When the reaction MoO2Cl2 → MoO2Cl* + Cl* at a full inhibitor layer of 3-hexyne (bound by hexyne → C6H9* + ½ H2; 2.7 per nm²) on bare Cu(111) slab (1.48 nm² cell, gas at 10 Pa) is calculated with transition-state theory on r²SCAN+rVV10 (remark: not checked against measurements; the product can fall back, so it assumes a further step that takes 1 s; with estimated vibrations), the log₁₀ of the net reaction rate per surface site (s⁻¹) at 250 °C, side reactions ignored is 1.9, the log₁₀ of the net reaction rate per surface site (s⁻¹) at 400 °C, side reactions ignored is -1.4 and the log₁₀ of the net reaction rate per surface site (s⁻¹) at 550 °C, side reactions ignored is -3.4.
We ran transition-state theory on rev-vdW-DF2//r²SCAN+rVV10 on the reaction Cl* + GeH4 → H* + GeH3Cl on 2×1 reconstruction of the Si0.5Ge0.5 (100) surface terminated with one chlorine per dimerized atom (1.22 nm² cell, gas at 10 Pa) (remark: this method missed its lab check on sticking probabilities; one random arrangement of the alloy) and found that its log₁₀ of the net reaction rate per surface site (s⁻¹) at 150 °C, side reactions ignored is -12.3, its log₁₀ of the net reaction rate per surface site (s⁻¹) at 250 °C, side reactions ignored is -9.6, its log₁₀ of the net reaction rate per surface site (s⁻¹) at 350 °C, side reactions ignored is -7.8 and its log₁₀ of the net reaction rate per surface site (s⁻¹) at 450 °C, side reactions ignored is -6.4.
When the reaction NH2* + aniline → NHPh* + NH3 on (101)-oriented α-cristobalite SiO2 capped with 4.9 NH2 per nm² of surface (1.63 nm² cell, gas at 10 Pa) is calculated with transition-state theory on r²SCAN+rVV10 (remark: this method missed its lab check on sticking probabilities; the slab has a lower form; the surface is metastable, as it has a lower form), the log₁₀ of the net reaction rate per surface site (s⁻¹) at 150 °C, side reactions ignored is -10.6, the log₁₀ of the net reaction rate per surface site (s⁻¹) at 250 °C, side reactions ignored is -8.8, the log₁₀ of the net reaction rate per surface site (s⁻¹) at 350 °C, side reactions ignored is -7.6 and the log₁₀ of the net reaction rate per surface site (s⁻¹) at 450 °C, side reactions ignored is -6.7.
We ran transition-state theory on r²SCAN+rVV10 on the reaction Mo(PhEt)2 → Mo(PhEt)* + PhEt (Mo(PhEt)2 = bis(ethylbenzene)molybdenum) on amorphous Ta2O5 with 4.7 OH per nm² (1.27 nm² cell, gas at 10 Pa) (remark: this method missed its lab check on sticking probabilities; a lower path may exist; crowded by its periodic images; from a constrained structure, not a true saddle; one patch of a glass that a learned potential made; the slab has a lower form; with estimated vibrations) and found that its log₁₀ of the net reaction rate per surface site (s⁻¹) at 150 °C, side reactions ignored is -17.5, its log₁₀ of the net reaction rate per surface site (s⁻¹) at 250 °C, side reactions ignored is -13.8, its log₁₀ of the net reaction rate per surface site (s⁻¹) at 350 °C, side reactions ignored is -11.9 and its log₁₀ of the net reaction rate per surface site (s⁻¹) at 450 °C, side reactions ignored is -10.5.